Calculated properties

[PBEsol] SnSiO4 in Cmmm, No. 65, +1.5% equibiaxial strain in (010), other strain components zero: energy relative to the unstrained cell = 9.401 meV/atom, mean in-plane stress, positive in tension = 10.19 GPa
[r²SCAN] Ag2HfBaSb4 in P4mm, No. 99 (remark: doubtful: it includes the strain energy of another functional's geometry): formation energy = -0.38 eV/atom
[PBE] Ni2Pd2Co3 in R3m, No. 160, +1.6% equibiaxial strain in (0001), other strain components zero: mean distance to the nearest neighbour = 2.555 Å, shortest distance from Pd to its first shell of neighbours = 2.658 Å, longest distance from Pd to its first shell of neighbours = 2.681 Å
[r²SCAN+D3(BJ)] Na5PF2 in P4/mmm, No. 123, at p = 6 GPa: volume = 16.1 Å³/atom
[PBEsol] ZnCd3S3Se in Pm, No. 6, +2.25% strain applied along the [010] axis: volume = 24.3 Å³/atom
[PBE+D3(BJ)] Bi5GaIn4 in R3m, No. 160, +0.75% isotropic strain within the (0001) plane: energy relative to the unstrained cell = 0.897 meV/atom, mean in-plane stress, positive in tension = 0.474 GPa
[PW91] θ-tantalum nitride in P-6m2, No. 187: density of states within about 0.2 eV of the Fermi level = 0.034 states/eV per atom
[revPBE+D3(BJ)] CuPt-ordered InGaP2 in R3m: volume = 22.9 Å³/atom
[r²SCAN] HfWO5 in Pm: hole mass (harmonic mean over directions) = 2.197 m_e
[LDA] Mo3S4Se2, two-dimensional structure, in-plane strain: -0.5%, biaxial (remark: doubtful): ionization energy = 6.19 eV
[PBEsol] In3AlN2As2 in Pm, No. 6, -2.25% strain along the [100] axis, no transverse cell relaxation: density of states within about 0.2 eV of the Fermi level = 0.117 states/eV per atom, energy relative to the unstrained cell = 3.104 meV/atom, uniaxial stress, positive in tension = -2.265 GPa
[PBEsol] TiZrHfN3 in I4mm, No. 107: density of states within about 0.2 eV of the Fermi level = 0.349 states/eV per atom
[r²SCAN] WZrSe2Te2 in P3m1, No. 156 (remark: doubtful): density of states within about 0.4 eV of the Fermi level = 0.475 states/eV per atom
[PBEsol] GeSi9 in I-4m2, No. 119, +0.8% strain applied along the [100] axis: mean electron effective mass = 0.26 m_e
[PBEsol] InGaAsP in Cm, -2% biaxial strain in the (010) plane: volume = 23.4 Å³/atom
[MACE-MPA-0 (machine-learned potential)] PtMnTe2 in P-3m1, No. 164, -1.5% strain applied along the [11-20] axis: energy relative to the unstrained cell = -8.573 meV/atom, uniaxial stress, positive in tension = 3.315 GPa
[PBEsol] vanadium diboride in P6/mmm, No. 191, lattice fixed to that of TaB2: elastic Debye temperature = 911.3 K; vs expt.: unstrained VB2 (P6/mmm): Debye temperature = 850 K (calorimetric, low-temperature specific heat)
[SevenNet-0 (machine-learned potential)] LaLuAl2O6 in I-42m, at 6 GPa (remark: without LO-TO splitting): highest zone-center phonon frequency = 768 cm-1
[PBE] Ge4S4SeTe3 in R3m, No. 160: density of states within about 0.4 eV of the Fermi level = 0.312 states/eV per atom
[WC] Ga2In3P2As3 in R3m, No. 160, +1% equibiaxial strain in (0001), other strain components zero: energy relative to the unstrained cell = 2.251 meV/atom, mean in-plane stress, positive in tension = 1.399 GPa
[HSEsol] FeBi2ScO6 in R3, No. 146, +2% isotropic strain within the (0001) plane (remark: not the ground state): largest spin moment on one atom = 3.982 μB
[EAM (force field)] NiPtFe2 in Pmmm, No. 47: bulk modulus = 167 GPa
[MS2] BiAl2Se4 in P4/nnc, No. 126, lattice fixed to that of Ga2BiSe4: computed band gap = 2.53 eV
[PBEsol] HfMoSi in P3m1: formation energy = -0.11 eV/atom